Calculated properties

CCSD(T)//ωB97X-D3(BJ) predicts that dissociative electron attachment to gas-phase ZnCl(OAc) producing ZnCl⁻ and OAc (remark: not checked against measurements) has a 0 K thermochemical limit for the reaction of 2.50 eV.
ωB97M-V//ωB97X-D3(BJ) gives the gas-phase dissociative ionization e⁻ + Sc(NH2)(NEtMe)2 → Sc(NH2)(NEtMe) + NEtMe⁺ (rearranged) + 2 e⁻ (remark: not checked against measurements) a 0 K thermochemical limit for the reaction of 8.92 eV.